DFT results

formula, symmetry, system, theory, remark, "shortest Al–C separation, defect charge +5 [Å]", "Al off-site displacement, q = +5 [Å]", "shortest Al–C separation, defect charge +4 [Å]", "Al off-site displacement, q = +4 [Å]", "shortest Al–C separation, defect charge +3 [Å]", "Al off-site displacement, q = +3 [Å]"
4H-SiC, P63mc, "Al on C's site, on the 2b site with 4 Si neighbours at a mean 1.88 Å", HSE06 hybrid DFT, this charge state isn't settled, 1.97, 1.61, 2.00, 1.55, 2.06, 1.44